Simulation summary

We ran PBE on the fcc Ag(110) surface (5.7 Å thick film) (remark: doubtful: it includes the strain energy of another functional's geometry) and found that its surface energy is 0.9 J/m². Measurements on Ag (Fm-3m) find a mean surface energy of 1.14 J/m² (crystal-vapor).
We ran MACE-MPA-0 (machine-learned potential) on the (100) surface of AlGa2P3 (space group Cmc21) (5.8 Å film) and found that its surface energy is 0.6 J/m².
When the Hf4ZrN5(010) surface (space group Immm, no. 71) (4.5 Å thick film) is calculated with optB88-vdW (remark: doubtful: it includes the strain energy of another functional's geometry), the surface energy is 1.8 J/m².
When the fcc Pt(110) surface (20.8 Å thick film) is calculated with LDA (remark: doubtful: it includes the strain energy of another functional's geometry), the surface energy is 2.5 J/m². In the lab, Pt (Fm-3m) shows a mean surface energy of 2.28 J/m² (solid at melting point).
When the CuPt-ordered GaAlAs2(11-20) surface (8.0 Å thick film) is calculated with PBE (remark: doubtful: it includes the strain energy of another functional's geometry), the surface energy is 0.6 J/m².
When the B1 RbCl(001) surface (13.4 Å thick film) is calculated with r2SCAN, the surface energy is 0.1 J/m².
We ran SevenNet-0+D3(BJ) (machine-learned potential) on the (001) surface of MgZr2O5 (space group Cmcm) (5.2 Å film) and found that its surface energy is 1.7 J/m².
We ran optB88-vdW on the (001) surface of wolframite InTaO4 (space group P2/c) (10.4 Å film) (remark: doubtful: it includes the strain energy of another functional's geometry) and found that its surface energy is 1.6 J/m².
When the (010) surface of Zr4CN (space group Cmmm) (11.5 Å film) is calculated with PET-MAD-S 1.6 (machine-learned potential), the surface energy is 2.1 J/m².
We ran LDA on the (001) surface of Ru3Rh (space group Cmcm) (6.5 Å film) (remark: doubtful: it includes the strain energy of another functional's geometry) and found that its surface energy is 3.0 J/m².
We ran PBEsol on the orthorhombic SrZrO3(100) surface (space group Pnma, no. 62) (11.8 Å thick film) (remark: doubtful: it includes the strain energy of another functional's geometry) and found that its surface energy is 1.2 J/m².
When the FeSi-type PtAl(001) surface (9.7 Å thick film) is calculated with PET-OMat-S (machine-learned potential), the surface energy is 1.4 J/m².
We ran PET-OMat-S (machine-learned potential) on the (110) surface of MoGeSi (space group I4mm) (9.2 Å film) and found that its surface energy is 1.7 J/m².
We ran PET-MAD-S 1.6 (machine-learned potential) on the CaZnBiF(100) surface (space group P4/nmm, no. 129) (8.4 Å thick film) and found that its surface energy is 0.4 J/m².
We ran r2SCAN on the rocksalt ThN(001) surface (5.1 Å thick film) and found that its surface energy is 1.3 J/m².
When the Nb3TiO8(010) surface (space group Cmmm, no. 65) (3.5 Å thick film) is calculated with r2SCAN, the surface energy is 1.2 J/m².
We ran EAM (force field) on the Fe4Ni(110) surface (space group I4/m, no. 87) (8.8 Å thick film) and found that its surface energy is 1.8 J/m².
When the Ga2AlAsSb2(010) surface (space group Imm2, no. 44) (6.4 Å thick film) is calculated with WC (remark: doubtful: it includes the strain energy of another functional's geometry), the surface energy is 0.7 J/m².
When the ThNi(100) surface (space group Pnma, no. 62) (6.9 Å thick film) is calculated with r2SCAN, the surface energy is 1.5 J/m².
We ran PET-OMAD-S (machine-learned potential) on the MgSn2Br6(10-10) surface (space group P-31m, no. 162) (18.2 Å thick film) and found that its surface energy is 0.2 J/m².
We ran SevenNet-0 (machine-learned potential) on the Re2N(10-10) surface (space group P63/mmc, no. 194) (7.4 Å thick film) and found that its surface energy is 1.5 J/m².
We ran PBEsol on the Zn2SSe(11-20) surface (space group P3m1, no. 156) (5.8 Å thick film) and found that its surface energy is 0.4 J/m².
When the In2AsSb(11-20) surface (space group R3m, no. 160) (4.5 Å thick film) is calculated with PBE+D3(BJ) (remark: doubtful: it includes the strain energy of another functional's geometry), the surface energy is 0.5 J/m².
We ran PBEsol on the CoCu3(110) surface (space group P4/mmm, no. 123) (7.0 Å thick film) and found that its surface energy is 2.0 J/m².